First-principles data

Crystal  Space group  Functional  Remark  Formation energy per atom [eV atom⁻¹]
SrBaCs2Cl6  #83  BEEF-vdW  -  -2.5
CuCa2O2Br  #166  TPSS  doubtful: it includes the strain energy of another functional's geometry  -2.1
In2Zr4BN  #164  r2SCAN+rVV10  -  -0.9
AlPtRhMg  #216  r2SCAN+SOC  doubtful: it includes the strain energy of another functional's geometry  -1.0
In2GaNSb2  P3m1  MACE-MPA-0 (machine-learned potential)  -  0.2
Ba2AlO3Br  P4/nmm  HSE06  doubtful: it includes the strain energy of another functional's geometry  -2.8
Ru3Ta  #194  vdW-DF3-opt1  -  -0.2
AlSc2O  #194  MACE-MPA-0 (machine-learned potential)  -  -1.7
Cu3Nb  #221  rVV10  -  0.3
Pd6Ag2B  Fm-3m  PBEsol  -  -0.2
InHg2AgS4  #121  PET-MAD-S 1.6 (machine-learned potential)  -  -0.4
In4P2AsSb  #156  r²SCAN  -  -0.3
TaWIr10  C2/m  LDA  doubtful: it includes the strain energy of another functional's geometry  -0.3
Pt2Nb3V3  #25  MACE-MPA-0 (machine-learned potential)  -  -0.4
Ca3Te2Se  #71  PBEsol  -  -1.8
SnMgN2  #122  LDA  doubtful: it includes the strain energy of another functional's geometry  -0.8
AlIn4P5  #160  r²SCAN  -  -0.4
SrNbSbO6  Cm  optB86b-vdW  -  -2.5
ScPt8  I4/mmm  SevenNet-0 (machine-learned potential)  -  -0.4
NaSe3  #44  PBEsol  -  -0.4
AuAg3Pd4  #166  r2SCAN+rVV10  doubtful: it includes the strain energy of another functional's geometry  -0.1
PbSnSrRb2Se4  #8  r²SCAN  -  -1.2
Ta2CO  #164  SevenNet-l3i5 (machine-learned potential)  -  -0.8
ZnHg3STe3  #160  PBEsol  -  -0.2
Cu2Ca2AsSb  #187  r2SCAN+SOC  -  -0.8
GaIn4P3As2  #160  r²SCAN  -  -0.4
Al2BNP2  #8  PBEsol  -  -0.6
AlV6Ge  #38  r²SCAN  -  -0.3
TaLi3O4  #12  LDA  -  -2.7
Ba6ZrSe5S3  Fmm2  rVV10  doubtful: it includes the strain energy of another functional's geometry  -2.0
CaSrBa2O4  #10  PBEsol  -  -2.7
YInSi2O7  C2  r²SCAN  -  -3.0